Simulation summary

Zr2Ti2Te3Se4S (Pm) by OFR2 (remark: doubtful: it includes the strain energy of another functional's geometry) → alloy formation enthalpy from the P2/m parent compounds ZrTiSe2S2 and ZrTiTe2Se2 9.154 meV per atom
Zr2Ti2TeSe4S3 (Pm) by r2SCAN+rVV10 (remark: doubtful: it includes the strain energy of another functional's geometry) → alloy formation enthalpy from the P2/m parent compounds ZrTiSe2S2 and ZrTiTe2Se2 2.905 meV per atom